Crystal, Symmetry, Method, Result, experimental value
Ca3NTe, Pm-3m, DFT-r2SCAN, ρ_calc 3.82 g/cc; energy relative to the most stable decomposition products 115 meV per atom; cohesive energy (E_coh) 3.87 eV/atom; N(EF) 0.31 per eV per atom, -
ZnGe2F6, Pmn21, r2SCAN+rVV10, ρ_calc 4.23 g/cc; energy relative to the most stable decomposition products 53 meV per atom; cohesive energy (E_coh) 4.02 eV/atom, -
Si12B13O24N13, P-6, DFT-r2SCAN, ρ_calc 2.22 g/cc; energy relative to the most stable decomposition products 20 meV per atom; cohesive energy (E_coh) 6.62 eV/atom, -
Al₂O₃, C2/c, DFT-r2SCAN, ρ_calc 3.64 g/cc; cohesive energy (E_coh) 6.42 eV/atom, "Al2O3 (phase not stated): density 3.95 g/cm³, cohesive energy 6.378 eV per atom (atomization enthalpy at 298 K, from tabulated formation and atomization enthalpies, thermochemical cycle)"
YAgPoO, P4/nmm, DFT-r2SCAN, ρ_calc 8.16 g/cc; energy relative to the most stable decomposition products 64 meV per atom; cohesive energy (E_coh) 4.91 eV/atom, -
KP₂S₆Sb, P2₁, DFT-r2SCAN, ρ_calc 2.69 g/cc; energy relative to the most stable decomposition products -25 meV per atom; cohesive energy (E_coh) 3.36 eV/atom, -
O₇₆Ta₁₄TeW₁₄, R3, r2SCAN+rVV10, ρ_calc 6.52 g/cc; energy relative to the most stable decomposition products 77 meV per atom; cohesive energy (E_coh) 6.89 eV/atom, -
As₂Ir₄Si₃Te₃, P1, r2SCAN+rVV10, ρ_calc 10.18 g/cc; energy relative to the most stable decomposition products 38 meV per atom; cohesive energy (E_coh) 5.39 eV/atom, -
GaGeNi₂Si₂, R3m, DFT-r2SCAN, ρ_calc 6.30 g/cc; energy relative to the most stable decomposition products 66 meV per atom; cohesive energy (E_coh) 4.51 eV/atom; N(EF) 0.22 per eV per atom, -
Zn6Al10B, R3m, DFT-r2SCAN, ρ_calc 4.36 g/cc; energy relative to the most stable decomposition products 107 meV per atom; cohesive energy (E_coh) 2.90 eV/atom; N(EF) 0.31 per eV per atom, -
Fe₂In₂O₇, Fd3̄m, DFT-r2SCAN, ρ_calc 6.70 g/cc; energy relative to the most stable decomposition products 16 meV per atom; cohesive energy (E_coh) 4.69 eV/atom, -
CrF₆Li, R3̄, r2SCAN+U+rVV10, ρ_calc 3.27 g/cc; energy relative to the most stable decomposition products -20 meV per atom, -